DFT results

DFT-r2SCAN run on solute O atom at the [001] symmetric tilt CSL boundary Σ17(410) in fcc Cu, solute coverage of one atom per 0.79 nm² (remark: this method missed its lab check) finished: segregation energy from an interstitial site in bulk Cu (negative if bound) (most stable site) = -1.31 eV